Computed values

Crystal  Space group  System  Theory  Remark  Substitution energy [eV]
ordered Sb₂SSe₀.₅Te₁.₅  #1  Br at the Se position (Br_Se), 1 out of 4  HSE06+D3(BJ)  doubtful  0.13
CaMo₆S₈  #148  P at the S position (P_S) (next to 1 Ca and 3 Mo), 1 out of 16  HSE  -  1.85
ScTi₃  #194  Hf at the Sc position (Hf_Sc), 1 out of 6  WC  doubtful: it includes the strain energy of another functional's geometry  -0.21
AgFeZr₂F₁₁  #12  Lu at the Zr position (Lu_Zr), 1 out of 4  r2SCAN+rVV10  -  -0.66
Cu₂ZnSiSTe₃  #8  Hg at the Zn position (Hg_Zn), 1 out of 4  HSE  -  0.77
LaYIn₆  #123  Zn at the In position (Zn_In) (next to 8 In, 2 La and 2 Y), 1 out of 24  HSE  -  0.41
tungsten digermanide (WGe₂)  #139  Ru at the W position (Ru_W), 1 out of 9  GGA-PBEsol  -  0.02
Sc₂GaAl₃N₆  #99  Pb at the Al position (Pb_Al) (site 3 of 3), 1 out of 12  r²SCAN  -  6.76
Ga₅AlAs₂Sb₄  #25  Bi at the Sb position (Bi_Sb) (site 4 of 4), 1 out of 8  SevenNet-l3i5 (machine-learned potential)  -  0.52
triclinic Cd₂Zn₄SeTe₅  P1  substitutional B on the Zn site (site 1 of 4), 1-in-8 replacement  PET-MAD-S 1.6 (machine-learned potential)  -  3.05
Ba₂Au₅As₃  #21  Pb at the Au position (Pb_Au) (site 4 of 4), 1 out of 15  PET-OMAD-S (machine-learned potential)  -  0.13
Hf₄GeC₂P  #187  Si at the C position (Si_C), 1 out of 8  r²SCAN  -  2.68
Nb₅Te₄  #87  As at the Nb position (As_Nb) (7-fold site), 1 out of 15  HSE  doubtful: the cells may differ in a second way, such as a distortion that only some of them made, so their differences needn't come from the stated change  0.85
ScMnFe4  F-43m  Al substituting for Fe, 1 in 16  r2SCAN+rVV10  -  -1.20
Ta₂NbWSi₈  #10  vanadium at the Ta position (site 2 of 2), 1 out of 8  HSE  doubtful: it includes the strain energy of another functional's geometry  0.22
Zr₆RhSn  #200  Au at the Rh position (Au_Rh), 1 out of 4  GGA-PBEsol  -  -0.46
MgCdZn2Se4  I-42m  S substituting for Se, 1 in 16  DFT-LDA  doubtful: it includes the strain energy of another functional's geometry  -0.39
TaCr₂  #227  Nb at the Cr position (Nb_Cr), 1 out of 16  r2SCAN-L  doubtful: it includes the strain energy of another functional's geometry  0.66
layered perovskite distrontium ruthenate  -  Y at the Ru position (Y_Ru), 1 out of 5  GGA-PBEsol  -  -5.26
La₃Cu₃Bi₄  #220  Sb at the Bi position (Sb_Bi), 1 out of 16  HSE  -  -0.42
wurtz-kesterite Ag₂ZnSiS₄  -  Cu at the Zn position (Cu_Zn), 1 out of 4  PBEsol+D3(BJ)  doubtful: it includes the strain energy of another functional's geometry  1.56
LiAlPb₂O₆  #146  Cd at the Li position (Cd_Li), 1 out of 4  r²SCAN  doubtful: two programs disagree under PBEsol  1.86
Cr₂NiB₂  #127  N at the B position (N_B), 1 out of 16  SevenNet-0 (machine-learned potential)  -  1.37
YSc₇  #225  La at the Y position (La_Y), 1 out of 4  HSE  -  0.08
La₂Pd₄Ga₃Si  #21  Hg at the Ga position (Hg_Ga) (4-fold site), 1 out of 9  HSE  -  1.03
La₃Bi₂S  #164  P at the S position (P_S), 1 out of 4  PET-OMat-S (machine-learned potential)  -  0.90
ordered K₀.₅Na₀.₅TaO₃  #225  Sr at the K position (Sr_K), 1 out of 4  GGA-PBEsol  doubtful  -2.16
V₂CoGa  #123  Ru at the Co position (Ru_Co), 1 out of 8  GGA-PBEsol  -  -0.03
W₂OF₈  #12  Nb at the W position (Nb_W), 1 out of 6  HSE  doubtful: it includes the strain energy of another functional's geometry  -3.12
Y2Au3Zn4Al  P-4m2  Ag substituting for Zn (site 3 of 3), 1 in 16  GGA-PBEsol  doubtful  0.45
V3Mo3Si2  R32  Sb substituting for Si, 1 in 8  r²SCAN  -  1.56
K2YScTe4  P2/m  I substituting for Te (next to 3 K, 1 Sc and 2 Y), 1 in 16  SCAN+rVV10  doubtful: it includes the strain energy of another functional's geometry  0.19